Calculated properties

| Crystal | Symmetry | System | Method | Remark | Result |
|---|---|---|---|---|---|
| Ruddlesden-Popper phase Sr$_2$TiO$_4$ with 4 Pb substituted for Sr in a cell of 4 formula units | - | lowest arrangement found, stress-free, space group P21/m, the ideal Ruddlesden-Popper cell's axes a ≤ b, single domain at 0 K and fixed strain | LDA | the same calculation in r2SCAN+rVV10 missed its lab check | differential permittivity along a averaged over fields from −1 to +1 MV/cm 56.3; induced dipole moment per unit volume along a at 1 MV/cm 4.90 μC/cm2; a-axis stored energy density U at 1 MV/cm 2.43 J/cm³ |
| RuAl | Pm-3m | in shear on (110) along [1-11], other stresses relaxed | r²SCAN | - | strain perpendicular to the slip plane at a shear strain of 1.4% 0.0 %; strain perpendicular to the slip plane at a shear strain of 3.5% 0.1 %; strain perpendicular to the slip plane at a shear strain of 7% 0.3 %; strain perpendicular to the slip plane at a shear strain of 10.5% 0.7 %; strain perpendicular to the slip plane at a shear strain of 14% 1.3 %; strain perpendicular to the slip plane at a shear strain of 17.5% 2.0 % |
| Zn_Ge point defect in unsupported puckered 2D GeS | - | - | HSE06 | - | most stable charge state for E$_F$ at midgap 0.00 e; sole thermodynamically stable charge 0.00 e |
| organosilicate glass (SiCOH) with two methyl groups to three Si (modelled as Si27C18O45H54) | - | reaction Si-O + H2 → Si-H + H-O of one molecule with one Si-O bond, at one 1.64 Å bond picked as typical, with the attacked Si bonded to 3 O and 1 C, and the leaving O to 2 Si at an angle of 138° to the bond | r²SCAN on r²SCAN+rVV10 geometries | the same calculation in r2SCAN+rVV10 missed its lab check on reaction energies; the glass is a bond-switching model | reaction energy relative to the gas-phase molecule and the pristine glass (negative = exothermic) 1.25 eV |
| Mo(NH3)(PF3)2 adsorbed on Mo/N-terminated β-Mo2N(001) | - | - | rev-vdW-DF2 | this method missed its lab check; some starts fell apart, so it may be short-lived | formation energy (reference states: Mo(s), HF(g), PH$_3$(g), NH$_3$(g), H$_2$(g)) -5.48 eV |
| clean CoSi$_2$(111) with the surface stacking sequence Si/Co/Si | - | surface Si atom (bonded to 4 Co and 3 Si; 1.4 Å below the surface's top heavy atom; one of 9 alike) | RPBE ΔSCF on r²SCAN+rVV10 geometries | its lab check passed, but had no case like this | Fermi-referenced Si 2p3/2 XPS binding energy calibrated to a single measured peak 99.33 eV; binding energy offset of the silicon 2p3/2 photoemission peak from the substrate's own peak -0.16 eV |
| F on O's site in amorphous InGaZnO4 of low density (5.24 g/cm³) | - | at an O site originally bonded to Ga at 1.82 Å, In at 2.15 Å, In at 2.19 Å | HSE06 | a learned potential made the glass; not checked against measurements; one site in one model | ΔE for filling V_O with ½F$_2$ (q = 0 → +1, E$_F$ = E$_{CBM}$, negative if favorable) -4.72 eV; ΔE for filling V_O with ½F$_2$ (q = +2 → +1, E$_F$ = E$_{CBM}$, negative if favorable) -5.63 eV |
| α-cristobalite SiO$_2$(101) with 4.9 Q³ silanols/nm² | - | O atom (in C6H19AlHfN3O2; bonded to H and Al; accepting an H bond from O) of the adsorbed product of the step Al-O-H* + Hf(NMe2)4 → Al-O-Hf(NMe2)3* + HNMe2 (earlier: AlMe3 monomer binds at O-H and loses Me as CH4, then H2O replaces the grafted group's Me with OH, releasing CH4 (twice)), coverage 0.61 per nm² | r²SCAN on r²SCAN+rVV10 geometries | the product may have lower forms | Bader charge on O in the ground state -1.44 e; Bader charge of O with the core hole (hole charge included) -0.83 e; ΔN$_{Bader}$ of the adsorbate (core-hole state minus ground state, overestimates charge transfer) 0.11 |
| hydroxylated ($\bar{1}$11) surface of monoclinic HfO$_2$ with 2.3 terminal OH/nm² and 2.3 bridging OH/nm² | - | band of the O-H stretch of OH bonded to two Hf (one mode per cell) at the reacting site after the step O-H* + HfBr4 → O-HfBr3* + HBr, 1.3 nm² cell | PBEsol | such values missed their lab check in r2SCAN+rVV10; the product may have lower forms | harmonic frequency 3661 cm^-1 |
| amorphous In-Ga-Zn oxide (In:Ga:Zn = 3:1:1) | - | In atom (neighbours O at 2.08, 2.11, 2.13 and 2.16 Å; nearest metal Zn at 3.13 Å; 2.22 Å from the defect) with the most spin in its sphere at an O vacancy (charge +1; the missing O was bonded to 3 In and 1 Ga; nearest metals Ga at 1.7 Å, In at 2.2 Å, In at 2.5 Å, In at 2.9 Å and In at 3.4 Å) | HSE06 on r²SCAN geometries | a learned potential made the glass; this form is never the stable one in HSE06 | integrated s spin density within the atom's PAW sphere 0.073 electrons; spin-up minus spin-down p occupancy of the atom's PAW sphere 0.060 electrons; local d spin magnetization in the PAW sphere 0.012 electrons |
| bixbyite In$_2$O$_3$ | Ia$\bar{3}$ | oxygen-site vacancy, net spin 0 μB at charge +2 and 1 μB at charge +1 | DD-r²SCAN | the host also self-traps holes; such values missed their lab check | luminescence band width at 0 K for capture of a hole by the defect with charge +1 0.42 eV |
| β-Si3N4(0001) with 6.0 OH and 6.0 NH per nm² | - | reaction O-H* + Ru(chd)(CO)3 → O-Ru(CO)3(chd·H)* (Ru(chd)(CO)3 = tricarbonyl(1,3-cyclohexadiene)ruthenium), 1.50 nm² cell | rev-vdW-DF2//r²SCAN+rVV10 | r2SCAN+rVV10 missed its lab check on barriers; a lower path may exist; the slab has a lower form | energy barrier with respect to the adsorbed state 1.21 eV; saddle-point energy relative to the isolated reactants 0.68 eV |
| clean NiAl(110) | - | Si atom (bonded to F and 3 C) of intact adsorbed SiMe3F, coverage 1.08 per nm² | r²SCAN on r²SCAN+rVV10 geometries | the hole is probably overscreened in this small cell | Bader charge of Si with the core hole (hole charge included) 2.12 e; ΔN$_{Bader}$ of the adsorbate (core-hole state minus ground state, overestimates charge transfer) 0.45 |
| F-terminated Si(100)-(2×1) (one F per dimer atom) | - | etch step (*Si)2(*SiF)SiF + F2(g) → (*Si)(*SiF)SiF2 + *SiF (F2 breaking the Si-Si back bond; biaxially strained by +2%), 1.23 nm² cell | r²SCAN+rVV10 | - | length of the new Si-F bond in the product (shorter of two) 1.58 Å; length of the new Si-F bond in the product (longer of two) 1.63 Å |
| the gas-phase dissociation Mo(PhEt) → Mo + PhEt | - | PhEt: ethylbenzene | r²SCAN-D4//ωB97X-D3(BJ) | not checked against measurements | BDE at 0 K 0.73 eV |
| MoS$_2$ monolayer with O on 11.5 S sites per nm² | - | removal of one surface atom as MoO3(g), 1.40 nm² cell | rev-vdW-DF2//r²SCAN+rVV10 | not checked against measurements; an upper bound | ΔE$_{removal}$ at the most favorable site found, with any ligands drawn from the surface 10.29 eV |
| aqueous conversion of [Zn(C2H8N2)2(H2O)2]²⁺ (octahedral, singlet, ligand bound by 4 amine N) to [Zn(C2H8N2)2(H2O)]²⁺ (trigonal bipyramidal, singlet, ligand bound by 4 amine N) | - | balanced by liquid water; ligand, in any protonation state: ethylenediamine | r²SCAN-D4/SMD//B3LYP-D4 with no outer waters | not checked against measurements | change in standard Gibbs free energy at 25 °C -2.3 kJ/mol |
| reaction Rh(CH2CHCHCH2)Cp(g) + 1/2 CH3OH(g) → Rh(s) + CH2CHCHCH2(g) + 1/2 HCHO(g) + 5/2 C2H2(g) + 1/2 H2(g) | - | - | ωB97M(2) with measured sublimation enthalpies | the same calculation in ωB97M-V missed its lab check | enthalpy change of the reaction at 298 K 5.41 eV |
| Σ49 (9-14)[11-2] symmetric tilt grain boundary in bcc Mo | - | - | LAK + Landauer transport | the same calculation in r2SCAN missed its lab check | resistance-area product 0.901 fΩ m²; average reflection probability R 51.4 %; Landauer G/A 0.5705 ×10¹⁵ S/m² |
| otherwise H-covered Ge(110) | - | band of the antisymmetric Ge-H stretch of GeH3 bonded to Ge (2 modes per cell) at the reacting site after the step GeH4(g) → GeH3* + H* (at two bonded surface atoms (bare Ge and bare Ge)), 1.4 nm² cell | PBEsol | not checked against measurements; the product may have lower forms | IR band intensity per simulation cell (electric field along the surface normal) 3.6 km/mol |
| hydrogenated amorphous silicon, with 10% H (modelled as H12Si108) | - | one N2 molecule, at one cell's lowest site, centred 2.77 Å from the nearest atom of the undisturbed glass, closest contact N to Si 2.77 Å | rev-vdW-DF2 on r²SCAN+rVV10 geometries | not checked against measurements; a learned potential made the glass; for the intact gas, which may also react with the glass | incorporation energy relative to the isolated gas species (negative if bound) 0.36 eV |
| gaseous Al3(NMe2)3H6 in the saturated vapor over solid Al3(NMe2)3H6 | - | molecular crystal, space group P21/c, 4 formula units per primitive cell | rev-vdW-DF2 | this method missed its lab check on differences between like compounds; melting and decomposition are ignored; this method overstates metal-organics' vapor pressures, on average over tenfold; this functional's sublimation energies depend on the pseudopotentials | mole fraction at the temperature giving a vapor pressure of 1 Torr 1 |
| Si–O bond scission in Si(CH$_3$)(OH)$_2$–OSiH$_3$ (low-k SiCOH cluster model) by HF together with H$_3$O⁺ in water | - | 3 further explicit waters, etchant at 1 mol/L, its parts already together, associative path | ωB97M-V/C-PCM//B3LYP-D4 | this method missed its lab check | G(reactant complex) − G(separated reactants) at 25 °C 27.7 kJ/mol; Gibbs free energy of the first transition state (Si-F bond formation and 3 H transfers) relative to the separated reactants at 25 °C 60.5 kJ/mol; free-energy difference at 25 °C (first intermediate, an adduct, minus separated reactants) 21.9 kJ/mol; Gibbs free energy of the second transition state (H transfer) relative to the separated reactants at 25 °C 48.6 kJ/mol; G$_{rel}$ of intermediate 2 (adduct, 25 °C, reference: reactants at infinite separation) 41.4 kJ/mol; G(product complex) − G(separated reactants) at 25 °C 3.3 kJ/mol |
| RuO(CH$_2$CHCHCH$_2$) on Ru(10$\bar{1}$1) | - | - | optB88-vdW//rev-vdW-DF2 | the same calculation in rev-vdW-DF2 missed its lab check | ΔE$_{form}$ (ref. Ru(s), CH$_4$(g), H$_2$O(g), H$_2$(g)) 2.47 eV |
| polar Pca2_1 Hf$_{0.5}$Zr$_{0.5}$O$_2$(001) slab between the (110) faces of two tungsten electrodes shorted together | - | 8 cation planes thick, ordered alloy, bcc W strained to fit the film, abrupt single-domain model, polarization counted from cubic fluorite, with 1/2 O removed and 1/2 N added for each outermost cation at its top interface, at the bottom electrode | r²SCAN+rVV10 | this method missed its lab check; includes any change in the interface's bonding | switching-induced shift of the electron injection barrier (P away from minus toward the electrode) -0.40 eV; change in electron Schottky barrier height on polarization reversal, scaled to a thick film (P away from minus toward the electrode) -0.40 eV; screening length λ$_{eff}$ -0.032 Å |
| amorphous In-Ga mixed oxide with a molar In-to-Ga ratio of 3:1 | - | In atom (bonded to 5 O at 2.08 to 2.24 Å), defect-free, quenched sample 1 | HSE06 on r²SCAN geometries | such values missed their lab check, which had only other elements; a learned potential made the glass | C_Q(¹¹⁵In) -242 MHz |
| elementary step AlH(CH$_3$)$_2$I(ads) + Cu(ads) → AlH(CH$_3$)I(ads) + Cu(CH$_3$)(ads) on θ-CuAl$_2$(001) with Al termination | - | - | harmonic transition-state theory on rev-vdW-DF2 | this method missed its lab check on barriers; the saddle is only one stage's, and another may be higher; DFT didn't follow the whole path | base-10 logarithm of the per-site reverse rate constant in s⁻¹ at 300 °C and unit coverages 6.1 |
| the reaction CH2NH* → CHNH* + H* on Si/Ti-terminated Ti5Si3(0001) | - | - | RPBE//rev-vdW-DF2 | the program warned about an electronic state | E$_a$,app (from the gas-phase reactant) -1.28 eV |
| zinc–thallium neutral-atom pair in isolation | - | lowest electronic state found, relative to the separate atoms | scalar-relativistic LDA | not checked against measurements | potential energy of interaction with the atoms 0.35 Å apart 8445.6 eV; potential energy of interaction with the atoms 0.4 Å apart 5791.4 eV; potential energy of interaction with the atoms 0.45 Å apart 4095.7 eV; potential energy of interaction with the atoms 0.5 Å apart 2939.5 eV; potential energy of interaction with the atoms 0.6 Å apart 1546.9 eV; potential energy of interaction with the atoms 0.7 Å apart 865.0 eV |
| gas-phase reaction VO(NMe2)3 → V(O)H(NMe2)2 + MeN=CH2 | - | - | transition-state theory on ωB97M-V//PBE0-D3(BJ) | not checked against measurements | common logarithm of the unimolecular rate coefficient in the high-pressure limit (s⁻¹), 200 °C -10.0; common logarithm of the unimolecular rate coefficient in the high-pressure limit (s⁻¹), 300 °C -5.9; common logarithm of the unimolecular rate coefficient in the high-pressure limit (s⁻¹), 400 °C -3.0 |
| Mo single atom + 2 V_S2 (adjacent columns) in free-standing 1H-MoS$_2$ monolayer | - | - | r²SCAN+rVV10 | not checked against measurements; a lower path may be missing; leaving the opening costs more | out-of-plane migration barrier through the layer from the landing site 1.90 eV; barrier to cross the sheet from its most stable binding site 2.13 eV |
| gaseous Rh(OH) | - | name: hydroxorhodium | ωB97M-V//ωB97X-D3(BJ) | a ground state's spin is unsure; spin-contaminated; not a one-electron transition, so may not be a spectrum's first strong band | energy change on structural relaxation of the anion after vertical electron attachment -0.06 eV |